DFT results

| compound | space group | system | theory | remark | result |
|---|---|---|---|---|---|
| Pt4S4Se3Te | Pm | Sb substituting for S (site 3 of 4), 1 in 8 | r²SCAN+D3(BJ) | - | a-axis lattice constant 6.438 Å; length of lattice vector b 3.723 Å; lattice parameter c 10.02 Å; average bond length at the dopant site (3 nearest neighbors) 2.635 Å; relative change in mean atomic volume -0.049 % |
| Ru$_6$CoCuAl$_8$ | P4/mmm | neutral Co$_{Ru}$ defect (site 3 of 4), 32-atom cell | DFT-r2SCAN | - | electronic density of states near the Fermi level (within about 0.4 eV) 0.496 states/eV per atom |
| Bi$_3$Sb$_2$Te$_2$(100) surface | C2/m | 7.2 Å film | DFT-r2SCAN | - | E$_{vac}$ − E$_F$ 3.87 eV |
| BaPdS$_2$(110) surface | Cmcm | 11.3 Å film | mTASK | - | VBM depth below vacuum 3.00 eV |
| NiCu$_3$ | P4/mmm | neutral O$_{i}$ defect, 32-atom cell | PBEsol+U | - | electronic density of states near the Fermi level (within about 0.4 eV) 0.397 states/eV per atom |
| V$_2$CoGa | P4/mmm | - | r²SCAN+rVV10 | - | electronic density of states near the Fermi level (within about 0.4 eV) 1.032 states/eV per atom |
| TiPo | P63/mmc | (10-10) surface, 9.7 Å film | N12 | - | E$_{vac}$ − E$_F$ 3.54 eV |
| AcFBrI | - | neutral V$_{Ac}$ defect in a sheet, 36-atom cell | HISS | doubtful | electron affinity (EA) 5.58 eV |
| ordered Ba$_{0.5}$Sr$_{0.5}$ZnSi$_{0.5}$Sn$_{0.5}$ | P3m1 | neutral Zn$_{i}$ defect, 24-atom cell | optB88-vdW | - | electronic density of states near the Fermi level (within about 0.4 eV) 0.349 states/eV per atom |
| Hf$_2$PtSi$_2$ | P4/mbm | neutral V$_{Pt}$ defect, 40-atom cell | r²SCAN+D3(BJ)-ATM | - | electronic density of states near the Fermi level (within about 0.4 eV) 0.348 states/eV per atom |
| RhCoPt$_2$ | R$\bar{3}$m | - | DFT-PBEsol | - | a-axis lattice constant 2.700 Å; lattice parameter c 26.02 Å; mass density 16.75 g/cm^3; mean nearest-neighbour distance 2.620 Å; separation of the closest pair of atoms 2.594 Å |
| SrCaPtAl(11$\bar{2}$0) surface | R3m | 8.6 Å film | DFT-HSE06 | doubtful | electronic density of states near the Fermi level (within about 0.2 eV) 0.661 states/eV per atom |
| ordered Ca$_2$AgIn$_{0.5}$Ga$_{0.5}$(11$\bar{2}$0) surface | R$\bar{3}$m | 7.8 Å film | DFT-r2SCAN | - | E$_{vac}$ − E$_F$ 3.34 eV |
| Ti$_5$In(10$\bar{1}$0) surface | P$\bar{6}$2m | 4.4 Å film | MACE-MPA-0 (machine-learned potential) | - | specific surface energy 1.84 J/m2 |
| Y$_3$LuW$_4$N$_{12}$ | C2 | - | DFT-HSE06 | - | mixing enthalpy with respect to C2/c YWN$_3$ and C2/c LuWN$_3$ -4.162 meV/atom |
| ordered W$_{0.25}$Mo$_{0.75}$P$_{1.5}$As$_{0.5}$ | Cm | neutral As$_{Mo}$ defect (site 3 of 3), 36-atom cell | r²SCAN-L | - | electronic density of states near the Fermi level (within about 0.4 eV) 0.237 states/eV per atom |
| MgAl2Se4 | I-42m | - | DFT-r2SCAN | - | a-axis lattice constant 5.462 Å; lattice parameter c 11.87 Å |
| In$_5$Ga$_2$Sn$_4$ | C2/m | Pb$_{Sn}$ defect (8-fold site), 1 in 12 | DFT-r2SCAN | doubtful | electronic density of states near the Fermi level (within about 0.4 eV) 0.434 states/eV per atom |
| wurtzite-stannite Ag$_2$HgSnSe$_4$ | - | Bi$_{Ag}$ defect, 1 in 8 | evGW0@r²SCAN | - | calculated widest DOS gap near the Fermi level E$_F$ 0.757 eV; calculated energy gap between occupied and unoccupied states 0.757 eV |
| InSeO3F | P-1 | - | DFT (LDA) | - | calculated E$_g$ 3.11 eV |
| Y$_3$Cu$_2$Au | P4/mmm | - | DFT-PBEsol | doubtful | G$_{VRH}$ 35.44 GPa; ν$_H$ 0.314; v$_L$ (polycrystal) 4.089 km s⁻¹; transverse elastic wave velocity in the polycrystal 2.128 km s⁻¹; elastic Debye temperature θ$_D$ 257.4 K |
| PbMn2Cl6 | P-31m | - | DFT-r2SCAN | doubtful | hole conductivity effective mass (directional harmonic mean) 1.599 m₀ |
| Ta$_2$S | - | vanadium on the Ta site (13-fold site) in a sheet, 12.5% V | DFT-PBEsol | doubtful | E$_{vac}$ − E$_F$ 4.11 eV |
| BaH5O3Cl | P4/nmm | Sr substituting for Ba, 1 in 4 | rVV10 | - | ΔE$_{sub}$ 0.20 eV |
| VWCo2Ge2 | Pmn21 | - | DFT-r2SCAN | - | average volume per atom 12.9 Å³/atom |
| ordered K$_{0.5}$Na$_{0.5}$MgP | P4mm | neutral V$_{P}$ defect (site 2 of 2), 24-atom cell | TPSS | doubtful: the moment doesn't fit the electron count, so bands are partly filled on this k-mesh | net spin magnetisation per cell 0.783 μB; largest single-site spin moment (m$_{max}$) 0.033 μB |
| Y2ScN3 | P-3m1 | (11-20) surface, 10.0 Å film | SOGGA | - | electron affinity (EA) 2.43 eV |
| Sn4Hg2S3Te3 | Pm | - | PET-MAD-S 1.6 (machine-learned potential) | - | average volume per atom 30.1 Å³/atom |
| WO$_3$ | Pbcn | Hf$_{W}$ defect, 1 in 8 | SCAN+rVV10 | doubtful: the k-mesh, or the interpolation on it, may be too coarse | net spin magnetisation per cell 2 μB; largest single-site spin moment (m$_{max}$) 0.156 μB |
| Mg$_2$Si(10$\bar{1}$0) surface | P$\bar{6}$2m | 18.2 Å film | r²SCAN+rVV10 | doubtful: it includes the strain energy of another functional's geometry | specific surface energy 1.04 J/m2 |
| Y2VAsO8 | I-4m2 | - | DFT-PBEsol | - | ΔE$_f$ -2.75 eV atom⁻¹ |
| hexagonal GaTe | - | Pb$_{Te}$ defect, 1 in 16 | r²SCAN+D3(BJ) | - | a-axis lattice constant 4.059 Å; average bond length at the dopant site (3 nearest neighbors) 2.832 Å; relative change in mean atomic volume -0.670 % |